Calculated properties

Zr5Al2C3 (space group R-3m), neutral Zr vacancy (site 1 of 3), 30-atom cell, from the pure elements by PET-OMat-S (machine-learned potential) => ΔE$_f$ 7.1 eV
Zr4Co7Si6 (space group Im-3m), Hf substituting for Zr, 1 in 8 by r2SCAN => lattice parameter along the a axis 7.686 angstrom, ⟨d⟩ from the doped site to its 12 NNs 2.739 angstrom, relative change in mean atomic volume -0.282 %
zinc-blende GaP (space group F-43m), (110) surface, 17.3 Å film by HSE06@PBE => computed band-gap energy 1.7 eV; vs experimental value: bulk GaP (zincblende, F-43m): band gap 2.2 eV (300 K)
orthorhombic HFeO$_2$ (space group Pmn2$_1$), Zn substitutional on Fe, 1 of 8 replaced by PBEsol => lattice parameter along the a axis 2.808 angstrom, cell length b 4.228 angstrom, cell parameter along the c axis 4.722 angstrom, ⟨d⟩ from the doped site to its 6 NNs 2.030 angstrom, relative change in mean atomic volume 2.563 %